Crystal, Case, Functional, Site spin magnetisation (Voronoi-cell integration) [electrons], p-orbital spin population in the atom's PAW sphere [electrons], Integrated d spin density inside the atomic PAW sphere [electrons]
Si, "zinc-copper pair (Zn_Si–Cuᵢ), charge 0, spin 1/2, about Cs symmetry, nucleus: Zn with 4 Si at 2.27 to 2.55 Å and 1 Cu at 2.32 Å, part of the defect, 2.55 Å from the atom with the most spin", hybrid DFT (HSE06), 0.098, 0.040, 0.007